We ran DFT (PBE) on potassium tetrafluoronickelate (I4/mmm) and found that its magnetization M is 0.00 Bohr magnetons per atom.
When KCrVO$_{6}$ (P-1) is calculated with r2SCAN+rVV10, the magnetization M is 0.00 Bohr magnetons per atom.
When Ca$_{3}$NiO$_{4}$ (Pm-3m) is calculated with DFT (PBE), the magnetization M is 0.00 Bohr magnetons per atom.
When cubic sodium antimonide (Fm-3m) is calculated with DFT (PBE), the magnetization M is 0.00 Bohr magnetons per atom.
We ran r2SCAN meta-GGA on K$_{2}$Cu$_{3}$CdSe$_{4}$ (P4$_{2}$/mcm) and found that its magnetization M is 0.00 Bohr magnetons per atom.
We ran DFT (PBE) on NpRh$_{2}$Ge$_{2}$ (I4/mmm) and found that its magnetization M is 0.86 Bohr magnetons per atom.
We ran r2SCAN+rVV10 on K2Ni3O4 (Fddd) and found that its magnetization M is 0.00 Bohr magnetons per atom.
We ran r2SCAN meta-GGA on Ra$_{2}$AlNbO$_{6}$ (Fm-3m) and found that its magnetization M is 0.00 Bohr magnetons per atom.
When ScTiSn (P6$_{3}$/mmc) is calculated with DFT (PBE), the magnetization M is 0.00 Bohr magnetons per atom.
We ran r2SCAN meta-GGA on Ag$_{2}$Ni$_{5}$O$_{12}$ (P-1) and found that its magnetization M is 0.11 Bohr magnetons per atom.
When RbMnVS$_{4}$ (I-4) is calculated with DFT (PBE), the magnetization M is 0.00 Bohr magnetons per atom.
We ran HSE06 hybrid DFT on FrPdF$_{3}$ (R-3m) and found that its magnetization M is 0.20 Bohr magnetons per atom.
We ran r2SCAN meta-GGA on CaZnNH (P3m1) and found that its magnetization M is 0.00 Bohr magnetons per atom.
When CuFeSiO$_{4}$ (I-4) is calculated with r2SCAN+U, the magnetization M is 0.71 Bohr magnetons per atom.
We ran r2SCAN+U on LiZnNiF$_{6}$ (Cmmm) and found that its magnetization M is 0.00 Bohr magnetons per atom.
When VNiSb$_{2}$ (P-3m1) is calculated with r2SCAN+rVV10, the magnetization M is 0.00 Bohr magnetons per atom.
We ran DFT (PBE) on TlPd$_{2}$Se$_{3}$ (P-3m1) and found that its magnetization M is 0.00 Bohr magnetons per atom.
When ScAuGe (F-43m) is calculated with r2SCAN meta-GGA, the magnetization M is 0.00 Bohr magnetons per atom.
We ran DFT (PBE) on michenerite (BiPdTe) and found that its magnetization M is 0.00 Bohr magnetons per atom.
When LaMg$_{3}$N$_{3}$ (P6$_{3}$/m) is calculated with r2SCAN meta-GGA, the magnetization M is 0.00 Bohr magnetons per atom.
When Tl$_{2}$AgAuCl$_{4}$ (Fmmm) is calculated with r2SCAN meta-GGA, the magnetization M is 0.00 Bohr magnetons per atom.
When NiZrSe$_{2}$ (P3m1) is calculated with r2SCAN meta-GGA, the magnetization M is 0.00 Bohr magnetons per atom.
We ran r2SCAN+U on FeNF$_{3}$ (I4$_{1}$md) and found that its magnetization M is 0.00 Bohr magnetons per atom.
We ran r2SCAN meta-GGA on Cs$_{3}$Cu$_{3}$Sb$_{2}$ (R-3m) and found that its magnetization M is 0.00 Bohr magnetons per atom.